{"formula": "PdSeBr", "sg": "No. 12", "case": "on the lattice of PdSBr", "xc": "r²SCAN+rVV10", "mean NN distance [Å]": 2.423, "mean distance between the selenium site and the 3 closest atoms [Å]": 2.394}
{"formula": "Ga2Al4AsBi5", "sg": "No. 156", "case": "+2% biaxial strain in the (11-20) plane, other dimensions held", "xc": "GGA-PBEsol", "mean NN distance [Å]": 2.699, "shortest center-to-vertex distance in the As coordination polyhedron [Å]": 2.505, "longest As bond length in the first coordination shell [Å]": 2.681}
{"formula": "Ni2PtCo3FeMn", "sg": "No. 10", "case": "+3.6% biaxial strain in the (001) plane, other dimensions held", "xc": "GGA-PBEsol", "mean NN distance [Å]": 2.491, "shortest center-to-vertex distance in the Fe coordination polyhedron [Å]": 2.542, "longest Fe bond length in the first coordination shell [Å]": 2.623}
{"formula": "HfAlScMgO6", "sg": "No. 146", "case": "on the lattice of MgAlGaHfO6", "xc": "r²SCAN", "mean NN distance [Å]": 1.933, "mean distance between the scandium site and the 6 closest atoms [Å]": 2.078}
{"formula": "sinoite (disilicon dinitride oxide)", "case": "+1.2% shear strain between [100] and [001]", "xc": "HSE06", "mean NN distance [Å]": 1.661, "shortest center-to-vertex distance in the O coordination polyhedron [Å]": 1.622, "longest O bond length in the first coordination shell [Å]": 1.623}
{"formula": "ordered Sn0.6Si0.4", "sg": "No. 166", "case": "+2% biaxial strain in the (0001) plane, other dimensions held", "xc": "r²SCAN", "mean NN distance [Å]": 2.587, "shortest center-to-vertex distance in the Si coordination polyhedron [Å]": 2.361, "longest Si bond length in the first coordination shell [Å]": 2.679}
{"formula": "Cd6S2SeTe3", "sg": "No. 156", "case": "+2% uniaxial strain along [0001], other dimensions held", "xc": "HSE06", "mean NN distance [Å]": 2.673, "shortest center-to-vertex distance in the Se coordination polyhedron [Å]": 2.683, "longest Se bond length in the first coordination shell [Å]": 2.704}
{"formula": "AlPGeS", "sg": "No. 156", "case": "on the lattice of AlPSiS", "xc": "HSE06+D3", "mean NN distance [Å]": 2.298, "mean distance between the germanium site and the 4 closest atoms [Å]": 2.351}
{"formula": "AlNi2PtSc4", "sg": "No. 166", "case": "-1.5% biaxial strain in the (0001) plane, other dimensions held", "xc": "r²SCAN", "mean NN distance [Å]": 2.718, "shortest center-to-vertex distance in the Sc coordination polyhedron [Å]": 2.666, "longest Sc bond length in the first coordination shell [Å]": 3.188}
{"formula": "Ni2SrP2", "sg": "No. 139", "case": "+2.4% biaxial strain in the (110) plane, other dimensions held", "xc": "r²SCAN", "mean NN distance [Å]": 2.449, "shortest center-to-vertex distance in the P coordination polyhedron [Å]": 2.244, "longest P bond length in the first coordination shell [Å]": 2.244}
{"formula": "PbFBr", "case": "sheet, on the lattice of PbFI", "xc": "HSE06", "mean NN distance [Å]": 2.781, "thickness between the outermost atoms [Å]": 5.491, "mean distance between the bromine site and the 8 closest atoms [Å]": 3.343}
{"formula": "Cu3Ag3Co2", "sg": "No. 38", "case": "+1.5% shear strain between [010] and [001]", "xc": "GGA-PBEsol", "mean NN distance [Å]": 2.528, "shortest center-to-vertex distance in the Ag coordination polyhedron [Å]": 2.625, "longest Ag bond length in the first coordination shell [Å]": 2.952}
{"formula": "LuFeGe2", "sg": "Cmcm", "case": "on the lattice of YFeGe2", "xc": "GGA-PBEsol", "mean NN distance [Å]": 2.463, "mean distance between the lutetium site and the 15 closest atoms [Å]": 3.148}
{"formula": "ordered TiMo0.5W0.5Ag3Al3", "sg": "No. 69", "case": "+2.4% uniaxial strain along [010], other dimensions held", "xc": "GGA-PBEsol", "mean NN distance [Å]": 2.756, "shortest center-to-vertex distance in the Al coordination polyhedron [Å]": 2.696, "longest Al bond length in the first coordination shell [Å]": 2.949}
{"formula": "Hf5Sb4", "sg": "No. 87", "case": "on the lattice of Hf5Bi4", "xc": "r²SCAN", "mean NN distance [Å]": 2.932, "mean distance between the antimony site and the 6 closest atoms [Å]": 2.953}
{"formula": "Sn2In3Ni4Sb", "sg": "No. 156", "case": "on the lattice of Pd4In3Sn2Sb", "xc": "r²SCAN", "mean NN distance [Å]": 2.651, "mean distance between the nickel site and the 8 closest atoms [Å]": 2.762}
{"formula": "Sn2WS6", "sg": "No. 12", "case": "+2% uniaxial strain along [010], other dimensions held", "xc": "r²SCAN+rVV10", "mean NN distance [Å]": 2.472, "shortest center-to-vertex distance in the W coordination polyhedron [Å]": 2.367, "longest W bond length in the first coordination shell [Å]": 2.477}
{"formula": "ordered Zr0.5Ti2.5GaO", "sg": "No. 38", "case": "on the lattice of Hf5ZrGa2O2", "xc": "r²SCAN", "mean NN distance [Å]": 2.321, "mean distance between the titanium site and the 2 closest atoms [Å]": 2.200}
{"formula": "Sc2NaSbO6", "sg": "No. 146", "case": "on the lattice of NaSc2BiO6", "xc": "GGA-PBEsol", "mean NN distance [Å]": 2.064, "mean distance between the antimony site and the 6 closest atoms [Å]": 2.025}
{"formula": "Fr2TeCl6", "sg": "No. 225", "case": "+2.4% biaxial strain in the (110) plane, other dimensions held", "xc": "HSE06", "mean NN distance [Å]": 2.834, "shortest center-to-vertex distance in the Te coordination polyhedron [Å]": 2.542, "longest Te bond length in the first coordination shell [Å]": 2.545}
{"formula": "PtFe3Zr8", "sg": "No. 21", "case": "+2.4% shear strain between [001] and [010]", "xc": "r²SCAN", "mean NN distance [Å]": 2.684, "shortest center-to-vertex distance in the Zr coordination polyhedron [Å]": 2.623, "longest Zr bond length in the first coordination shell [Å]": 2.842}
{"formula": "Hf3Mn2Si4", "sg": "No. 12", "case": "+2.25% biaxial strain in the (001) plane, other dimensions held", "xc": "r²SCAN", "mean NN distance [Å]": 2.436, "shortest center-to-vertex distance in the Mn coordination polyhedron [Å]": 2.271, "longest Mn bond length in the first coordination shell [Å]": 2.356}
{"formula": "A15 Cr3Rh", "sg": "Pm-3n", "case": "+1.5% shear strain between [110] and [001]", "xc": "r²SCAN", "mean NN distance [Å]": 2.363, "shortest center-to-vertex distance in the Rh coordination polyhedron [Å]": 2.562, "longest Rh bond length in the first coordination shell [Å]": 2.574}
{"formula": "zirconium trisulphide (ZrS3)", "sg": "No. 63", "case": "+1.5% uniaxial strain along [001], other dimensions held", "xc": "HSE06+D3", "mean NN distance [Å]": 2.326, "shortest center-to-vertex distance in the Zr coordination polyhedron [Å]": 2.605, "longest Zr bond length in the first coordination shell [Å]": 2.716}